Simulation summary

DFT (PBEsol) predicts that the (100) surface of Ti4CO5 (C2/m) (6.1 Å film) has a vacuum work function of 3.3 eV.
r2SCAN meta-GGA gives the orthorhombic Ba2In(010) surface (Pnma) (8.8-Å-thick slab) a vacuum work function of 2.6 eV.
GAM gives the (110) surface of Rh4PtGa5 (P4/mmm) (4.1 Å film) a vacuum work function of 4.6 eV.
r2SCAN meta-GGA predicts that the (001) surface of Ti3TaMo8 (Immm) (14.3 Å film) has a vacuum work function of 4.1 eV.
r2SCAN meta-GGA gives the orthorhombic MoCo2(001) surface (Cmcm) (4.1-Å-thick slab) (remark: doubtful) a vacuum work function of 4.8 eV.
DFT (PBEsol) predicts that a (110)-cut slab of GdCrO4 (about 10 Å thick, with sulfur in place of the outermost oxygen) has a vacuum work function of 5.2 eV.
DFT (PBEsol) gives the tetragonal CoPt(001) surface (P4/nmm) (21.7-Å-thick slab) a vacuum work function of 5.6 eV.
DFT (PBEsol) predicts that the (001) surface of In2GaSb3 (C2/m) (16.8 Å film) has a vacuum work function of 4.4 eV.
HSE06 hybrid DFT predicts that the (110) surface of InGaBi2 (C2/m) (4.3 Å film) (remark: doubtful) has a vacuum work function of 4.0 eV.
SG4 gives the cubic RhInBi(110) surface (F-43m) (6.8-Å-thick slab) a vacuum work function of 4.2 eV.
HSE06 hybrid DFT predicts that the (10-11) surface of Rh3Al4 (R-3m) (10.7 Å film) has a vacuum work function of 4.1 eV.
vdW-DF-cx predicts that the monoclinic Pt4Ag(100) surface (C2/m) (12.2-Å-thick slab) has a vacuum work function of 5.6 eV.
HSE12s predicts that the rhombohedral Ti2Pt3Cu3(10-10) surface (R32) (6.1-Å-thick slab) has a vacuum work function of 4.5 eV.
r2SCAN meta-GGA predicts that the orthorhombic TaSi2C3(110) surface (Cmc2_1) (14.7-Å-thick slab) has a vacuum work function of 3.5 eV.
DFT (PBEsol) gives the (100) surface of Sc2AlSi2 (P4/mbm) (19.6 Å film) a vacuum work function of 3.6 eV.
OFR2 predicts that the orthorhombic TaPt2Pd(001) surface (Pmmn) (14.5-Å-thick slab) has a vacuum work function of 5.1 eV.
optPBE-vdW gives the hexagonal Zr6CuAs2(10-10) surface (P-62m) (19.2-Å-thick slab) a vacuum work function of 3.8 eV.
DFT (PBEsol) predicts that the monoclinic Ta2Se3(010) surface (P2_1/m) (10.1-Å-thick slab) (remark: doubtful: this method may have relaxed the cell to another structure than the given one) has a vacuum work function of 4.6 eV.
r2SCAN meta-GGA gives the trigonal PdNi2(10-11) surface (P-3m1) (8.8-Å-thick slab) a vacuum work function of 4.6 eV.
AM05 gives the (11-20) surface of BaZnAl2 (R-3m) (4.3 Å film) a vacuum work function of 2.8 eV.
r2SCAN meta-GGA predicts that the (001) surface of Ti2BN (Cmcm) (9.0 Å film) has a vacuum work function of 3.4 eV.
r²SCAN+D3(BJ) predicts that the monoclinic AgOF(010) surface (C2/m) (7.2-Å-thick slab) (remark: doubtful: the cell's symmetry or starting geometry may have kept it from a lower structure) has a vacuum work function of 5.4 eV.
TASK gives the orthorhombic Mo2RhNi(110) surface (Pmmm) (6.6-Å-thick slab) a vacuum work function of 4.5 eV.
HISS gives the tetragonal Mg4HfAg5(101) surface (P4/mmm) (12.5-Å-thick slab) a vacuum work function of 3.8 eV.
HSE06 hybrid DFT gives the rhombohedral Sc4RuZnGa2(10-10) surface (R-3m) (6.7-Å-thick slab) a vacuum work function of 3.5 eV.
DFT (PBEsol) gives a (001) film of Pt2NiCu3 (about 11 Å thick (on the ordered crystal's own axes), with Ru for the outermost Cu) a vacuum work function of 5.4 eV.
DFT (PBEsol) predicts that the tetragonal In3Te(110) surface (P4/mmm) (8.3-Å-thick slab) has a vacuum work function of 4.3 eV.
r2SCAN meta-GGA gives the (100) surface of Mn2Pt5Zn (Pbam) (8.1 Å film) a vacuum work function of 4.6 eV.
HSE06 hybrid DFT predicts that the (10-10) surface of LuAuIn (P-62m) (20.0 Å film) has a vacuum work function of 3.8 eV.
DFT (PBEsol) predicts that a (001) film of Pt3AgCu8 (about 13 Å thick ({111} on the underlying cubic axes), with Ni for the outermost Cu) (remark: doubtful: the cells may differ in a second way, such as a distortion that only some of them made, so their differences needn't come from the stated change) has a vacuum work function of 5.3 eV.
DFT (PBEsol) gives the hexagonal BaPtBi(11-20) surface (P6_3/mmc) (4.7-Å-thick slab) a vacuum work function of 3.6 eV.
r2SCAN meta-GGA gives the monoclinic Zr3TiMo2N6(110) surface (C2/m) (8.9-Å-thick slab) a vacuum work function of 2.5 eV.